Tersoff (force field) predicts that SiGe (P-6m2, hexagonal) (biaxial ε∥ = -0.5%, (0001) plane) has an energy relative to the unstrained cell of 0.673 meV/atom and a mean in-plane stress, positive in tension of -1.020 GPa.

MS-PBEl gives sphalerite (zinc sulphide) (biaxial ε∥ = +1%, (111) plane) (remark: doubtful: the pseudopotential, basis or grid may have caused an error) an energy relative to the unstrained cell of 2.322 meV/atom and a mean in-plane stress, positive in tension of 1.852 GPa.

PET-MAD-S 1.6 (machine-learned potential) gives face-centered cubic platinum (uniaxial strain ∥ [111]: +1%) an energy relative to the unstrained cell of 0.507 meV/atom and a uniaxial stress, positive in tension of 1.041 GPa.

PET-OMat-S (machine-learned potential) gives FeGa2Si (P63/mmc, hexagonal) (under biaxial strain of -3.6% in the (0001) plane, other dimensions fixed) an energy relative to the unstrained cell of 44.43 meV/atom and a mean in-plane stress, positive in tension of -15.88 GPa.